Formula	Case	Method	Ground-state Bader charge of Zr [e]	Δq<sub>Bader</sub>(Zr) relative to the pristine bulk [e]
m-zirconia	Cl<sub>O</sub>–O<sub>i</sub> center, charge -1, on the O site with 3 Zr at 2.05 to 2.16 Å, atom: Zr with 6 O at 2.07 to 2.19 Å and 1 Cl at 2.49 Å, 2.3 Å from the defect	r2SCAN meta-GGA	2.60	-0.06